SnGeSi₂O₈ (Cmmm), -0.8% biaxial strain parallel to (001) by PBE → distance from tin to the furthest atom in its first coordination sphere 2.047 Å, lattice strain Δd/d0 of the (001) planes 0.503 %
Mg2CdSnO4 (Pm), at 2 GPa by rev-vdW-DF2 → distance from tin to the furthest atom in its first coordination sphere 2.524 Å, volume change -1.949 %
SnGe2Si3N8 (Pm), -2% uniaxial strain along [100] by PBEsol → distance from tin to the furthest atom in its first coordination sphere 2.034 Å, average transverse strain 0.546 %
SnGe₂Se₃ (C2/m), +2.25% biaxial strain parallel to (010) by PBE → distance from tin to the furthest atom in its first coordination sphere 3.219 Å, lattice strain Δd/d0 of the (010) planes -1.070 %
SnSi5Ge5C (Pm), -1% uniaxial strain along [100] by PBEsol → distance from tin to the furthest atom in its first coordination sphere 2.217 Å, average transverse strain 0.240 %
SnRu₂Sr₃O₉ (Cmmm), +1.5% biaxial strain parallel to (001) by PBE → distance from tin to the furthest atom in its first coordination sphere 2.087 Å, lattice strain Δd/d0 of the (001) planes -0.760 %
SnS (tin(II) sulfide) (Pnma), -2% [001] uniaxial strain by PBEsol → distance from tin to the furthest atom in its first coordination sphere 2.693 Å, average transverse strain 0.640 %
SnSi3Ge4 (Pmm2), -3% biaxial strain in the (001) plane by r2SCAN → distance from tin to the furthest atom in its first coordination sphere 2.583 Å, lattice strain Δd/d0 of the (001) planes 2.196 %
Sn₂Cu₃Ni₃ (Pm), -3% [001] uniaxial strain by PBE → distance from tin to the furthest atom in its first coordination sphere 2.776 Å, average transverse strain 0.977 %
Cs6ZnSnS6 (Cm), -2.4% biaxial strain in the (100) plane by PBEsol → distance from tin to the furthest atom in its first coordination sphere 2.420 Å, lattice strain Δd/d0 of the (100) planes 1.990 %
Sn₂Ag₃Pd₃ (Pmm2), +1% biaxial strain parallel to (001) by PBE → distance from tin to the furthest atom in its first coordination sphere 3.017 Å, lattice strain Δd/d0 of the (001) planes -1.321 %
Sn₃GeSi₂N₈ (Pm), +2% biaxial strain parallel to (001) by PBEsol → distance from tin to the furthest atom in its first coordination sphere 2.094 Å, lattice strain Δd/d0 of the (001) planes -1.771 %
Sn3SeTe2 (C2/m), -0.8% uniaxial strain along [010] by r2SCAN → distance from tin to the furthest atom in its first coordination sphere 3.206 Å, average transverse strain 0.252 %
SnGe3Se4 (Pm), +1.5% biaxial strain in the (001) plane by rev-vdW-DF2 → distance from tin to the furthest atom in its first coordination sphere 2.799 Å, lattice strain Δd/d0 of the (001) planes -0.663 %
Cu2SnS3 (Cc), +0.8% biaxial strain in the (100) plane by PBEsol → distance from tin to the furthest atom in its first coordination sphere 2.527 Å, lattice strain Δd/d0 of the (100) planes -0.599 %
SnSi2O6 (C222), at 2.5 GPa by PBE → distance from tin to the furthest atom in its first coordination sphere 1.937 Å, volume change -3.013 %
SnSi₃C₂Ge₂ (Pm), -1.6% biaxial strain parallel to (010) by r2SCAN → distance from tin to the furthest atom in its first coordination sphere 2.220 Å, lattice strain Δd/d0 of the (010) planes 0.770 %
Sn₃GeSi₈ (Cm), +2% [010] uniaxial strain by PBEsol → distance from tin to the furthest atom in its first coordination sphere 2.618 Å, average transverse strain -0.472 %
Sn₃Ge₈Si₃ (Cm), +0.75% [001] uniaxial strain by PBE → distance from tin to the furthest atom in its first coordination sphere 2.807 Å, average transverse strain -0.197 %
Sn6S5Se (Amm2), -2% biaxial strain in the (001) plane by rev-vdW-DF2 → distance from tin to the furthest atom in its first coordination sphere 2.937 Å, lattice strain Δd/d0 of the (001) planes 1.023 %
SnIn₂Ag₄Sb (Pmm2), pressure: 6 GPa by PBE → distance from tin to the furthest atom in its first coordination sphere 3.202 Å, volume change -8.427 %
Sn₂Au₃Ni₃ (Pm), +1% biaxial strain parallel to (001) by PBEsol → distance from tin to the furthest atom in its first coordination sphere 3.193 Å, lattice strain Δd/d0 of the (001) planes -1.648 %
MoSnO₅ (Amm2), pressure: 10 GPa by PBEsol → distance from tin to the furthest atom in its first coordination sphere 2.098 Å, volume change -5.266 %
ordered Ge₂.₅Sn₀.₅N₄ (Pm), +1% biaxial strain parallel to (100) by PBE → distance from tin to the furthest atom in its first coordination sphere 2.047 Å, lattice strain Δd/d0 of the (100) planes -0.834 %